At the HSE06 on r2SCAN+rVV10 geometries level, Hf0.5Zr0.5O2:Ce (Pca2₁, Ce on 12.5% of cation sites) (Hf14Zr14Ce4O64 SQS supercell, one configuration, matched to the polar phase's (001) plane at +2% biaxial strain, own lowest-energy orientation) (remark: not checked against measurements) shows an energy relative to the polar o-phase (Pca2_1) film of -12.3 meV per formula unit. At the r2SCAN+rVV10 level, a rock-salt MgO supercell with 1 of its 16 Mg atoms replaced by Cd (stress-free, space group Im-3m) (remark: not checked against measurements) shows an average Mg–ligand bond length of 2.106 Å, a shortest Mg–ligand distance of 2.003 Å, a Mg effective coordination number of 6, a maximum displacement d_max of Mg from its ideal site of 0.03 Å, an average Cd–ligand bond length of 2.227 Å and a shortest Cd–ligand distance of 2.227 Å. According to HSE06 on r2SCAN+rVV10 geometries, monolayer boron phosphide on a polar monolayer of α-In2Se3-type Ga2Se3 (2×2 on √3×√3 cells, rotated by 30°, the polar layer strained to fit, the polar layer's dipole towards boron phosphide, which lies on its fourfold side) (remark: not checked against measurements) has a valence band maximum relative to the vacuum above (at 0.41 of the way from Γ to K in the supercell's folded zone) of -4.986 eV, a fraction of the VBM probability density in layer 1 from the bottom of 100 %, a fraction of the VBM probability density in layer 2 from the bottom of 0.00 %, a conduction band minimum relative to the vacuum above (at K in the supercell's folded zone) of -4.126 eV, a wavefunction weight on layer 1 from the bottom at the conduction band edge Ec of 3 % and a wavefunction weight on layer 2 from the bottom at the conduction band edge Ec of 97 %. At the LAK on r2SCAN geometries level, a Ga atom (bonded to 4 O; 2.94 Å from the defect) at an O vacancy (charge +2; the missing O was bonded to 2 Ga and 1 Zn; nearest metals Zn at 2.5 Å, Ga at 2.9 Å, Ga at 2.9 Å, Zn at 2.9 Å and Ga at 3.1 Å) in amorphous Ga-Zn-O with Ga:Zn = 1:1 (remark: such values missed their lab check; a learned potential made the glass; includes a lasting rearrangement of the glass) shows a quadrupole interaction constant C_Q of the ⁷¹Ga nucleus of -33.8 MHz. According to DD-PBE0 on HSE06 geometries, the chlorine–tantalum complex (Cl_O–Ta_Zr) in monoclinic zirconium(IV) oxide [No. 14] (charge -1, spin 1/2, on the O site with 3 Zr at a mean 2.09 Å, about C1 symmetry, nucleus: Zr with 6 O at 2.03 to 2.26 Å and 1 Cl at 2.60 Å, 3.64 Å from the atom with the most spin) (remark: not checked against measurements; this charge is never the stable one; the sign means little, as η is near 1) has an e²qQ/h (⁹¹Zr) of 35.9 MHz. At the r2SCAN+rVV10 level, a t-Hf0.5Zr0.5O2 (112) slab in vacuum (P42/nmc, 8 cation layers) (indexed with a = 3.6 Å, b = 3.6 Å, c = 5.2 Å, Hf and Zr on alternating planes, each surface with 1 NH in place of O per 37 Å²) (remark: not checked against measurements; it may have no barrier to the lower form; sensitive to the arrangement of H; only metastable) shows an abs. face-to-face vacuum-level offset of 0.00 eV. At the r2SCAN+rVV10 level, initially clean Ge(100)-p(2×2) with buckled dimers after adsorption of 9.4 I atoms per nm² (cell area 1.28 nm²) (remark: a rebuilt layer, which a real surface needn't reach) shows a total number of ruptured back bonds in the cell of 8. At the r²SCAN level, an O atom (bonded to 3 Ga; 1.72 Å from the defect) at interstitial H (charge +1; as a hydroxyl; nearest metals Ga at 2.4 Å, Ga at 2.5 Å, Zn at 2.5 Å, Ga at 2.6 Å and Ga at 3.4 Å) in amorphous Ga-Zn-O with Ga:Zn = 2:1 (remark: such values missed their lab check; a learned potential made the glass; includes a lasting rearrangement of the glass) shows a ¹⁷O NMR quadrupolar coupling parameter C_Q of -4.99 MHz and an EFG asymmetry parameter η of 0.80. According to PBEsol on rescaled r2SCAN geometries, a single He atom inserted into amorphous MoN (in one cell, at the most stable site, with nearby atoms N 2.13, N 2.22, N 2.23, Mo 2.28, N 2.28, Mo 2.68, Mo 2.73, Mo 2.85, Mo 2.88 Å away, without zero-point energy) (remark: not checked against measurements; a learned potential made the glass) has a solution energy of helium at the most stable site per atom, w.r.t. He gas of 1.05 eV. According to rev-vdW-DF2, an ordered monolayer of the thiol C11H24S (R-SH → RS* + ½ H2, R = undecyl) on pristine (111) facet of Rh (areal density 4.02 nm⁻², 1-molecule supercell) (remark: this kind of calculation missed its lab check; such tilts were far too large) has a tail tilt angle θ from the surface normal of 46 degrees. According to r2SCAN+rVV10//rev-vdW-DF2, the overall reaction WCl6(g) + 6 SiH(CH3)3(g) → W(s) + 6 SiCl(CH3)3(g) + 3 H2(g) (remark: this method missed its lab check, putting depositions too far uphill) has a reaction energy (electronic) of -5.30 eV, a Gibbs free energy change at 200 °C for gaseous reactants and products each at 1 bar of -6.46 eV, a Gibbs free energy change at 300 °C for gaseous reactants and products each at 1 bar of -6.68 eV and a Gibbs free energy change at 400 °C for gaseous reactants and products each at 1 bar of -6.90 eV. According to harmonic transition-state theory on optB88-vdW//rev-vdW-DF2, the reaction BH3* → BH2* + H* on Mo(321) precovered with 10.8 F per nm² (1.11 nm² cell) (remark: the same calculation in rev-vdW-DF2 missed its lab check on clean surfaces' barriers) has a log10 of the site-normalized backward rate constant in s⁻¹ at unit coverages, 300 °C of 11.2. At the DD-RSH-CAM level, an interstitial magnesium atom in tellurobismuthite (dibismuth tritelluride) (remark: a further charge may be stable; a lower state may be missing; this method missed its lab check) shows a max. stable charge state q of 2 e and a lowest stable charge state of 0.00 e. At the r2SCAN-D4/SMD//B3LYP-D4 level, F⁻ attack on a Zr(OH)F2-OZr(OH)3 cluster representing ZrO2 with Zr–O bond rupture in aqueous medium (explicit solvation by 3 further H2O, 1 mol dm⁻³ etchant, mechanism in which the metal first coordinates the new ligand) (remark: this method missed its lab check; includes the metal's uptake of water; the metal may hold too few waters; forms with a further bridge, which can be much lower, were left out) shows a ΔG of the reactant complex vs. separated reactants (25 °C) of -68.6 kJ mol⁻¹, a ΔG‡(TS1) vs. separated reactants (Zr–F formation + H transfer, 25 °C) of -50.6 kJ mol⁻¹, a ΔG(INT1) at 25 °C relative to separated reactants (scissile bond intact, incoming non-water ligand coordinated to the metal) of -116.2 kJ mol⁻¹, a Gibbs free energy of the second transition state (H transfer) relative to the separated reactants at 25 °C of -77.7 kJ mol⁻¹, a ΔG(IM2) relative to isolated reactants (bond unbroken, new metal-bound group other than H₂O, T = 25 °C) of -128.6 kJ mol⁻¹ and a ΔG(TS3, Zr–O cleavage) vs. separated reactants at 25 °C of -68.9 kJ mol⁻¹. At the r2SCAN+rVV10 level, the reaction Al-N + NH3 → Al-NH2 + H-N of one molecule with one Al-N bond in amorphous Al3O3N (at one 2.04 Å bond picked as typical, with the attacked Al bonded to 4 O and 1 N, and the leaving N to 4 Al at angles of 108°, 117° and 124° to the bond) (remark: a learned potential made the glass; other bonds change too; the molecule splits at another bond first) shows a reaction-energy zero-point correction ΔZPE (free gas and pristine glass as reference) of 0.20 eV. At the HSE06 on r2SCAN geometries level, an extra Co atom in amorphous Si4O5N2 (charge +1, Fermi level at mid-gap, mean over cells' lowest sites) (remark: not checked against measurements; a learned potential made the glass) shows a solution energy referenced to the isolated Co atom of -2.16 eV. According to TASK, interstitial hydrogen near the interface between amorphous Y2O3 and the underlying amorphous SiO2 (on the a-Y2O3 side, 3.8 Å from interface 1, bonds: 1 O at charge +2, 3 Y at charge -1) (remark: one site in one model; shallow levels aren't counted; its depth differs with its charge) has a stable charge state q at EF = EV (amorphous Y2O3) of 1 e and a stable charge state with the Fermi level at the conduction band minimum of a-Y2O3 of -1 e. According to harmonic transition-state theory on optB88-vdW//rev-vdW-DF2, the reaction SiHN(C(CH3)(NCH(CH3)2))(CH(CH3)2)* → iPr-amd* + SiH* on Co/Si-terminated CoSi2(110) (iPr-amd: N,N'-diisopropylacetamidinate) (remark: the same calculation in rev-vdW-DF2 missed its lab check on barriers; the barrier may be too low, as DFT didn't follow the whole path) has a base-10 logarithm of the forward reaction rate constant in s⁻¹ at 200 °C of 6.5, a base-10 logarithm of the forward reaction rate constant in s⁻¹ at 300 °C of 7.7, a base-10 logarithm of the forward reaction rate constant in s⁻¹ at 400 °C of 8.6 and a log10 of the site-normalized backward rate constant in s⁻¹ at unit coverages, 300 °C of 3.3. According to r2SCAN+rVV10//rev-vdW-DF2, SiCl2F2 adsorbed on Si-terminated ZrSi2(021) (axes c < a < b) (remark: the same calculation in rev-vdW-DF2 missed its lab check on binding energies) has an adsorption free energy in the harmonic approximation at 200 °C and 10 Pa of 0.88 eV, an adsorption free energy in the harmonic approximation at 300 °C and 10 Pa of 1.11 eV and an adsorption free energy in the harmonic approximation at 400 °C and 10 Pa of 1.34 eV. According to r2SCAN+rVV10, the reaction P=O + H2 → P(H)-OH of one molecule with one P=O bond in phosphosilicate glass with one P to eight Si (modelled as Si32P4O74) (at one 1.45 Å bond picked for a low product, with the attacked P bonded to 4 O, and the double bond's O to 1 P, with the molecule beside it, before it reacts) (remark: the glass is a bond-switching model) has a P–O separation, attacked P to the O of the double bond of 1.45 Å, a d(P–H) between the attacked atom and the attacking atom from the molecule of 4.48 Å, a distance between the attacking H of the molecule and the transferred H of 0.74 Å and a distance between the O of the double bond and the transferred H of 3.66 Å. According to HSE06-D3(BJ)//r2SCAN+rVV10, the reaction O-H* + SiH2(NEt2)2 → O-SiH2(NEt2)* + HNEt2 (first ligand exchange) on hydroxylated anatase TiO2(001), with 4.7 terminal OH per nm² (1.28 nm² cell) (remark: r2SCAN+rVV10 missed its lab check on barriers; a barrierless path may exist; a higher saddle may lie on the way; the saddle covers only a later part of the step; the saddle covers only part of the step) has a reverse barrier from the adsorbed products of 0.66 eV. At the r2SCAN on r2SCAN+rVV10 geometries level, the reaction Zn-O + NH3 → Zn-NH2 + H-O of one molecule with one Zn-O bond in amorphous ZnSnO3 (mean over 3 typical bonds) (remark: barely checked against measurements; a learned potential made the glass; probably about 0.2 eV too low, to judge by coupled cluster on molecules; the search is unsure in glasses with a metal; at some sites it includes a lasting rearrangement of the glass; at some sites the energy may include a settling of the glass) shows an energy of the transition state with respect to the separated reactants (free molecule and glass) of 2.03 eV. At the HSE level, interstitial O near the interface of amorphous HfO2 on amorphous In2O3 (2.5 Å into the amorphous HfO2 from interface 1, bonded to 2 Hf + 1 O at charge +2, bonded to 3 Hf at charge -2) (remark: one site in one model; this method missed its lab check) shows an isotropic part of the 17O hyperfine tensor at the atom with the largest spin, charge state +1 of -57.9 MHz. According to r2SCAN ΔSCF on r2SCAN+rVV10 geometries, a C atom (in a molecule with no bond to the surface; bonded to H and 2 N; C-N 1.33 to 1.34 Å) of intact adsorbed 1,2,4-triazole on hydroxylated α-Al2O3(0001), with 15.3 bridging OH per nm² (coverage 0.73 per nm²) has a C 1s binding energy (referenced to the vacuum level of the adsorbate-free surface, calibrated to one measured line) of 291.27 eV.